When Ti2Mg4O3N3 [P-3m1] (wavelength: 555, thickness: 200) is calculated with PBEsol, the least plasma energy over polarisations is 0.03 eV, the ratio of the second-greatest to the greatest of the three principal plasma energies is 1, the reflectance at 555 nm is 13 %, the plasmonic quality −ε1/ε2 at 555 nm is 0.00, the lightness L* is 47 and the redness a* is 19.

When NbYN2 [R3m] is calculated with Boltzmann equation in r2SCAN, the share of the lattice thermal conductivity that is tunnelling between modes at 300 K by the Boltzmann equation in r2SCAN is 0.09 %, the ratio of the best direction's lattice thermal conductivity to the worst's at 300 K by the Boltzmann equation in r2SCAN is 1.48, the lattice thermal conductivity in its worst direction at 300 K by the Boltzmann equation in r2SCAN is 40.59 W/(m K), the mean width of the phonons, as a share of their frequency, at 300 K by the Boltzmann equation in r2SCAN is 0.42 % and the mean lattice thermal conductivity at 300 K by the Boltzmann equation in r2SCAN is 53.62 W/(m K).

We ran r2SCAN on GaInHf4C2 [R3m] and found that its net moment is 0.00 μB/atom.

When Nb4TiHfO8N4 [Pc] is calculated with HSE06, the calculated band gap is 2.97 eV.

When Cu3HfO4 [C2/m] is calculated with r2SCAN, the density is 6.90 g/cm³, the energy above competing phases is 100 meV/atom and the cohesive energy is 5.39 eV/atom.

We ran G₀W₀@r2SCAN, with r2SCAN's spin-orbit correction on spinel CdAl2O4 [Fd-3m] (wavelength: 213, thickness: 1000, diameter: 30, bias: 2, gap: G0W0, bands: semilocal) and found that its calculated band gap in the photodiode is 5.45 eV.

We ran r2SCAN+rVV10 on RuN3Cl2 [P-1] and found that its density is 3.27 g/cm³, its energy above competing phases is -102 meV/atom and its cohesive energy is 4.44 eV/atom.

We ran r2SCAN with the gap of HSE06, with independent particles on PbSb2S4 [Pnma] and found that its film's extinction coefficient k at 365 nm is 2.63 and its film's refractive index n at 365 nm is 3.98.